Sc2SbSe (P-6m2, #187), (11-20) face, 5.9 Å thick layer by DFT (LDA) => work function 4.2 eV
Rh2CoSn (I4/mmm, #139), (100) face, 6.0 Å thick layer by MS1 => work function 4.5 eV
Sc2ZrNiAu2Al3, (010)-oriented film, thickness ≈ 12 Å, indexed as {10-10} in the underlying hexagonal cell, Ag substituted for the outermost Au by hybrid DFT (HSE06) => work function 3.7 eV
Hf2Ni2Ga (P4/mbm, #127), (100) face, 10.3 Å thick layer by DFT (r2SCAN) => work function 3.7 eV
VNi3 (Pmmn, #59), (100) face, 8.1 Å thick layer by MS1 => work function 4.9 eV
Ba2LaAg6 (P6/mmm, #191), (10-10) face, 21.6 Å thick layer by r²SCAN+SOC => work function 2.9 eV
ScNbP (Pnma, #62), (010) face, 3.5 Å thick layer by DFT-PBEsol => work function 3.3 eV
Sc3S2 (R-3c, #167), (0001) face, 11.7 Å thick layer by DFT (r2SCAN) => work function 4.1 eV
HfPd5In4 (P4/mmm, #123), (110) face, 9.4 Å thick layer by DFT (r2SCAN) => work function 4.4 eV
TiSbTe (Immm, #71), (001) face, 12.9 Å thick layer by DFT-PBEsol => work function 4.7 eV
Y3PdZn2 (P4/mmm, #123), (110) face, 9.9 Å thick layer by DFT-PBEsol => work function 3.4 eV
Y6As5Bi (C2/m, #12), (010) face, 12.4 Å thick layer by hybrid DFT (HSE06) => work function 3.7 eV
LaRhAsF (P4/nmm, #129), (101) face, 10.9 Å thick layer by DFT-PBEsol => work function 3.8 eV
Mg3Sc4Al (P4/mmm), (110) surface, 9.9 Å film by DFT-PBEsol => work function 3.9 eV
Ca2Cu3, (10-10)-oriented film, around 11 Å in thickness by WC => work function 2.6 eV
La2PTe (R3m, #160), (11-20) face, 4.2 Å thick layer by r²SCAN+SOC => work function 3.1 eV
Ni2Se3S (C2/m, #12), 2D slab, 2 layers thick by rVV10 => work function 5.3 eV
Au2Cu8Ge (C2/m), (110) surface, 9.6 Å film by DFT (r2SCAN) => work function 4.6 eV
CaZn2AlSi (Imm2), (100) surface, 12.0 Å film by optPBE-vdW => work function 4.1 eV
tantalum diboride (I4_1/amd, #141), (100) face, 4.8 Å thick layer by r²SCAN+rVV10 => work function 5.3 eV; vs observed: TaB2 (P6/mmm): work function 4.09 eV (298 K)
BiIn2SbTe6, neutral In-on-Te antisite (site 4 of 6) in a sheet, 20-atom cell by DFT (LDA) (remark: doubtful) => work function 5.0 eV
Ta2TiO6 (P42/mnm), (001) surface, 17.8 Å film by DFT (r2SCAN) => work function 3.4 eV
Nb8Ru (I4/mmm), (101) surface, 9.2 Å film by WC => work function 3.3 eV
Zr4Zn2S (C2/m, #12), (100) face, 8.9 Å thick layer by DFT (LDA) => work function 3.8 eV